Calculated properties

We ran SevenNet-0 (machine-learned potential) on a silicon dopant on an aluminum site (Si_Al) (site 1 of 2) in HgAl₂S₄ (space group I4̄, tetragonal) (sublattice concentration 1/10) and found that its ΔE_sub is 1.21 eV.
We ran DFT (PBEsol) on a lanthanum dopant on a gadolinium site (La_Gd) in GdH₂O₂Cl (space group P2₁/m, monoclinic) (sublattice concentration 1/4) and found that its ΔE_sub is -0.09 eV.
We ran PET-OMAD-S (machine-learned potential) on Se substituting for Te (site 3 of 3) in Sc5GeTe5 (space group P-1) (1 in 15) and found that its ΔE_sub is -0.75 eV.
When an iron dopant on a vanadium site (Fe_V) in VPt₂S₆ (space group P3̄m1, trigonal) (sublattice concentration 1/4) is calculated with r2SCAN+rVV10, the ΔE_sub is 2.06 eV.
When Ta substituting for W (next to 8 W) in W3Mo (space group Fm-3m) (1 in 24) is calculated with r2SCAN+SOC (remark: doubtful), the ΔE_sub is -0.46 eV.
We ran DFT (r2SCAN) on a silicon dopant on an arsenic site (Si_As) (8-fold site) in La₂Ir₄InAs₃ (space group P4̄m2, tetragonal) (sublattice concentration 1/12) and found that its ΔE_sub is -0.18 eV.
We ran PET-OMat-S (machine-learned potential) on Au substituting for Pd (site 2 of 2) in D022 TaPd3 (space group I4/mmm) (1 in 27) and found that its ΔE_sub is 0.53 eV.
When a magnesium dopant on a germanium site (Mg_Ge) (site 2 of 3) in IrGe₄ (space group P3₁21, trigonal) (sublattice concentration 1/24) is calculated with DFT (PBEsol), the ΔE_sub is 0.35 eV.
We ran r2SCAN-L on a bromine dopant on a sulfur site (Br_S) in V₅S₄ (space group I4/m, tetragonal) (sublattice concentration 1/12) (remark: doubtful: it includes the strain energy of another functional's geometry) and found that its ΔE_sub is 2.32 eV.
We ran SCAN+rVV10 on a calcium dopant on a palladium site (Ca_Pd) in atokite (Pd₃Sn) (sublattice concentration 1/24) (remark: doubtful) and found that its ΔE_sub is -0.11 eV.
When a selenium dopant on a tellurium site (Se_Te) in Sc₄CuTe (space group P2₁/m, monoclinic) (sublattice concentration 1/4) is calculated with PET-OMAD-S (machine-learned potential), the ΔE_sub is -0.58 eV.
When a beryllium dopant on a copper site (Be_Cu) (site 2 of 2) in Cu₃SbS₄ (space group Pmn2₁, orthorhombic) (sublattice concentration 1/12) is calculated with DFT (r2SCAN), the ΔE_sub is -1.12 eV.
We ran DFT (PBEsol) on Se substituting for Te (3-fold site) in BiTeO4 (space group P1) (1 in 8) and found that its ΔE_sub is 1.01 eV.
We ran DFT (PBEsol) on Te substituting for Sb in Ca2Au2PSb (space group P3m1) (1 in 9) (remark: doubtful) and found that its ΔE_sub is -0.16 eV.
When a lead dopant on an aluminum site (Pb_Al) (site 9 of 9) in PtAgCuAl₉ (space group P4mm, tetragonal) (sublattice concentration 1/36) is calculated with hybrid DFT (HSE06), the ΔE_sub is 1.34 eV.
We ran GAM on a rhenium dopant on a tantalum site (Re_Ta) in θ-TaN (sublattice concentration 1/18) and found that its ΔE_sub is 3.48 eV.
We ran hybrid DFT (HSE06) on a gold dopant on a platinum site (Au_Pt) in Nb₆PtAg (space group Pm3̄, cubic) (sublattice concentration 1/4) (remark: doubtful: it includes the strain energy of another functional's geometry) and found that its ΔE_sub is 1.66 eV.
When a cobalt dopant on a nickel site (Co_Ni) in Ba₆NiCu (space group P3̄1c, trigonal) (sublattice concentration 1/4) is calculated with r2SCAN+rVV10, the ΔE_sub is 1.16 eV.
When a cadmium dopant on a magnesium site (Cd_Mg) in MgWPt₂ (space group P4/mmm, tetragonal) (sublattice concentration 1/8) is calculated with hybrid DFT (HSE06), the ΔE_sub is 0.75 eV.
When Ni substituting for Pt (next to 2 Ag and 10 Pt) in Pt13Ag3 (space group P-6m2) (1 in 26) is calculated with DFT (r2SCAN) (remark: doubtful), the ΔE_sub is -0.03 eV.
When an indium dopant on a mercury site (In_Hg) (site 2 of 2) in CuHgSeBr (space group Pmma, orthorhombic) (sublattice concentration 1/8) is calculated with PET-OMat-S+D3(BJ) (machine-learned potential), the ΔE_sub is -0.11 eV.
When Au substituting for Co (site 3 of 3) in RuCoAl2 (space group P4mm) (1 in 12) is calculated with DFT (LDA) (remark: doubtful: it includes the strain energy of another functional's geometry), the ΔE_sub is 0.43 eV.
We ran DFT (PBEsol) on a lanthanum dopant on a barium site (La_Ba) in BaPtBi₃ (space group P1, triclinic) (sublattice concentration 1/6) and found that its ΔE_sub is 0.24 eV.
We ran rev-vdW-DF2 on a vanadium dopant on a tungsten site (site 2 of 2) in TaW₃Mo₄ (space group Pmmm, orthorhombic) (sublattice concentration 1/12) (remark: doubtful: it includes the strain energy of another functional's geometry) and found that its ΔE_sub is -0.24 eV.